crystal, symmetry, theory, Ta 5d PDOS at EF (states/eV/Ta atom), Nb 4d PDOS at EF (states/eV/Nb atom), C 2p PDOS at EF (states/eV/C atom)
orthorhombic TaNbC, #62, r2SCAN, 0.27, 0.25, 0.028